DFT (LDA) predicts that a neutral B vacancy in Ti2Ir6B in Fm-3m (36-atom cell, from the pure elements) (remark: doubtful: it includes the strain energy of another functional's geometry) has a defect formation energy of 0.49 eV. DFT-PBEsol predicts that neutral antisite As on the Se sublattice in AsS2SeSn4 in P2/m (32-atom simulation cell, with respect to the elemental phases) has a defect formation energy of 0.84 eV. PET-OMAD-S (machine-learned potential) gives a neutral Ca interstitial in CaLa2Pd2 intermetallic in P4/mbm (30-atom simulation cell, with respect to the elemental phases) a defect formation energy of 1.87 eV. DFT-HSE06 predicts that a neutral Se-on-Hg antisite (site 2 of 3) in Cd3Hg3SeTe5 in Pmm2 (24-atom cell, from the pure elements) (remark: doubtful: it includes the strain energy of another functional's geometry) has a defect formation energy of 1.82 eV. r²SCAN+rVV10 gives neutral antisite As on the Ga sublattice (site 6 of 6) in As6Ga6InSb in Cm (42-atom simulation cell, with respect to the elemental phases) (remark: doubtful: it includes the strain energy of another functional's geometry) a defect formation energy of 2.07 eV. rVV10 predicts that a neutral In interstitial in ordered In0.5Ga0.5S0.5Se0.5 in C2/m (24-atom simulation cell, with respect to the elemental phases) has a defect formation energy of 1.85 eV. DFT (LDA) predicts that a neutral missing Sb atom (next to 4 Ga) in ordered Ga0.8Al0.2Sb in I-4 (30-atom simulation cell, with respect to the elemental phases) (remark: doubtful) has a defect formation energy of 3.11 eV. DFT-r2SCAN predicts that a neutral Hf vacancy in Hf4NiSi in I422 (24-atom cell, from the pure elements) has a defect formation energy of 3.30 eV. DFT-HSE06 gives a neutral Cu vacancy in TiIrCuAl in F-43m (32-atom cell, from the pure elements) (remark: doubtful: it includes the strain energy of another functional's geometry) a defect formation energy of 0.48 eV. AM05 predicts that a neutral Ga-on-Pt antisite in SrPtGa6 in P4/mmm (32-atom cell, from the pure elements) (remark: doubtful: it includes the strain energy of another functional's geometry) has a defect formation energy of 1.78 eV. DFT-HSE06 gives a neutral Sb vacancy (site 4 of 6) in Ga5Al3As2Sb6 in Pm (32-atom cell, from the pure elements) (remark: doubtful: it includes the strain energy of another functional's geometry) a defect formation energy of 3.31 eV. DFT-r2SCAN predicts that a neutral missing Pt atom (site 5 of 5) in VPt14Ni intermetallic in P4/mmm (32-atom simulation cell, with respect to the elemental phases) (remark: doubtful) has a defect formation energy of 1.06 eV.